Simulation summary

Be2TeSe (I-42d) by DFT (r2SCAN) -> bulk modulus 68 GPa
MnPt4Cu3 (I4/mmm) by DFT (r2SCAN) -> bulk modulus 204 GPa
C2H8Cl2N4NiS2 (Cc) by r²SCAN+rVV10 -> bulk modulus 17 GPa
Tutton's salt Rb2Ni(SO4)2·6H2O by r²SCAN+U -> bulk modulus 28 GPa